{"compound": "decomposition of surface-bound N₂H₄ to surface-bound NH₂NH and hydrogen adatom on Rh(211)", "method": "harmonic transition-state theory on r2SCAN+rVV10//rev-vdW-DF2", "remark": "the same calculation in rev-vdW-DF2 missed its lab check on barriers; the slab's lower magnetic state isn't used", "log10 of the forward rate constant in s⁻¹ (200 °C)": 7.1, "log10 of the forward rate constant in s⁻¹ (300 °C)": 8.1, "log10 of the forward rate constant in s⁻¹ (400 °C)": 8.9, "log10 of the backward rate constant in s⁻¹ (300 °C, per site at unit coverages)": 3.4, "log10 of the reaction probability per collision from the gas (300 °C)": 0.0}
{"compound": "adlayer of atomic H on Si-terminated MnP-type RhSi(011) (axes b < a < c)", "system": "cell cross-section 1.58 nm^2", "method": "optB88-vdW//rev-vdW-DF2", "remark": "not checked against measurements", "mean formation energy per adsorbate (0.6 per nm², against H2(g)) [eV]": -0.31, "mean formation energy per adsorbate (7.6 per nm², against H2(g)) [eV]": -0.30, "mean formation energy per adsorbate (10.1 per nm², against H2(g)) [eV]": -0.31, "mean formation energy per adsorbate (12.6 per nm², against H2(g)) [eV]": -0.21, "mean formation energy per adsorbate (15.2 per nm², against H2(g)) [eV]": -0.14, "mean formation energy per adsorbate (17.7 per nm², against H2(g)) [eV]": -0.11}
{"compound": "polar orthorhombic Hf₀.₅Zr₀.₅O₂ whose cation sites are 3.12% Al and 3.12% Sc, with 1.56% of the O sites vacant to compensate", "system": "fully relaxed, single Hf₁₅Zr₁₅AlScO₆₃ SQS", "method": "r2SCAN+rVV10", "remark": "not checked against measurements", "lattice constant a [Å]": 5.245, "lattice constant b [Å]": 5.038, "lattice constant c [Å]": 5.070}
{"compound": "reaction AlCpCl2* → AlCpCl* + Cl* on Al/Rh-terminated RhAl(110)", "method": "r2SCAN+rVV10//rev-vdW-DF2", "remark": "the same calculation in rev-vdW-DF2 missed its lab check", "activation barrier from the adsorbed reactant [eV]": 0.22, "energy of the transition state relative to the gas-phase reactant [eV]": -2.77}